α-cristobalite SiO$_2$ (101) with silanol number α$_{OH}$ = 4.9 nm⁻² (single silanols), O atom (in H5HfO3Si; bonded to H and Hf; accepting an H bond from O; one of 2 alike) of the adsorbed product of the step Hf-O-H* + SiH3(NiPr2) → Hf-O-SiH3* + HNiPr2 (earlier: HfCl4 binds at O-H and loses Cl as HCl, then H2O replaces the grafted group's Cl with OH, releasing HCl (three times)), coverage = 0.61/nm2 | r2SCAN+rVV10 (remark: the product may have lower forms) | bonded O–H distance 0.96 Å | bonded O–Hf distance 1.98 Å | r(H···A) as hydrogen-bond acceptor from O–H 1.79 Å | height along the surface normal, measured from the adsorbate-free slab's topmost heavy atom 1.4 Å